DFT results

With r²SCAN+rVV10, we obtain for F5Pt in P2_1/c a mean Bader charge (Pt) of 2.27 e and a mean Bader charge (F) of -0.45 e.
With r2SCAN meta-GGA, we obtain for Nb4O3Zr9 in P6_3/mmc a mean Bader charge (Zr) of 0.85 e, a mean Bader charge (Nb) of -0.79 e and a mean Bader charge (O) of -1.49 e.
Calculations on C16H4F8S4 in P2_1/c with r²SCAN+rVV10 yield a mean Bader charge (C) of 0.24 e, a mean Bader charge (H) of 0.13 e, a mean Bader charge (S) of 0.24 e and a mean Bader charge (F) of -0.67 e.
Calculations on Na8P4Sn in Fd-3m with r2SCAN meta-GGA yield a mean Bader charge (Na) of 0.81 e, a mean Bader charge (Sn) of 0.73 e and a mean Bader charge (P) of -1.80 e.
With r2SCAN meta-GGA, we obtain for AuF4Li in C2/c a mean Bader charge (Li) of 0.92 e, a mean Bader charge (Au) of 1.57 e and a mean Bader charge (F) of -0.62 e.
With r2SCAN meta-GGA, we obtain for Ru6SnTi5 in Immm a mean Bader charge (Ti) of 1.48 e, a mean Bader charge (Ru) of -1.29 e and a mean Bader charge (Sn) of 0.33 e.
With r2SCAN meta-GGA, we obtain for LaSc3Se6 in P21/m a mean Bader charge (La) of 1.83 e, a mean Bader charge (Sc) of 1.82 e and a mean Bader charge (Se) of -1.21 e.
Calculations on Ca2MnP3Pd7 in I-4m2 with r2SCAN meta-GGA yield a mean Bader charge (Ca) of 1.44 e, a mean Bader charge (Mn) of 0.94 e, a mean Bader charge (Pd) of -0.36 e and a mean Bader charge (P) of -0.43 e.
With r2SCAN meta-GGA, we obtain for Al3Ge2Mg3Zn in P-62m a mean Bader charge (Mg) of 1.59 e, a mean Bader charge (Zn) of -2.24 e, a mean Bader charge (Al) of 0.94 e and a mean Bader charge (Ge) of -2.67 e.
Calculations on HfCuZn4 in P4/mmm with r2SCAN meta-GGA yield a mean Bader charge (Hf) of 0.94 e, a mean Bader charge (Cu) of -0.20 e and a mean Bader charge (Zn) of -0.19 e.
With r²SCAN+U+rVV10, we obtain for CoSiF6·6H2O in P-1 a mean Bader charge (Co) of 1.50 e, a mean Bader charge (H) of 0.64 e, a mean Bader charge (Si) of 3.41 e, a mean Bader charge (O) of -1.24 e and a mean Bader charge (F) of -0.86 e.
Calculations on C14H12N4O4 in Pc with r²SCAN+rVV10 yield a mean Bader charge (C) of 0.29 e, a mean Bader charge (H) of 0.19 e, a mean Bader charge (O) of -0.89 e and a mean Bader charge (N) of -0.69 e.